LDA gives Cs5AuAsP [R3m] (remark: doubtful: it includes the strain energy of another functional's geometry) a mixing energy relative to Cs5AuAs2 and Cs5AuP2 in the R-3m structure of -0.710 meV per atom.